Computed values

C2H6Cd (P21/c), at 2 GPa; vdW-DF; electron effective mass: 0.80 m₀
ZnAc2O4 (I4/mmm), (001) in-plane biaxial strain of -1%; r2SCAN; electron effective mass: 0.49 m₀
LiSb3O4Br2 (Amm2); r2SCAN+D4+SOC; electron effective mass: 0.56 m₀
Bi3SbSTe5 (R3m); vdW-DF; electron effective mass: 0.19 m₀
Y3ScO6 (R-3), (10-10) in-plane biaxial strain of +2.25%; r2SCAN; electron effective mass: 0.57 m₀
Ca4BiTe2Br (Cmme); PBEsol (remark: doubtful: the gap is so narrow that the bands may be inverted); electron effective mass: 0.22 m₀
scheelite LuVO4; PBEsol (remark: doubtful: the differences between the cells may be largely numerical noise or rounding); electron effective mass: 2.07 m₀
Rb2PbBr2I2 (I4/mmm); LAK; electron effective mass: 0.29 m₀